First-principles data

## Cu2ZnCl4 (I-42m)
DFT-PBEsol results
electron self-trapping energy by the polaron equations: 0.00 eV
depth of the self-trapped electron's level by the polaron equations: 0.00 eV
largest move of an atom round the self-trapped electron: 0.000 Å